Calculated properties

Sr₂Ga₂Ge (001) surface [#12], film thickness 10.5 Å
functional: HSE06
remark: doubtful: it includes the strain energy of another functional's geometry
E_surf: 0.66 J m-2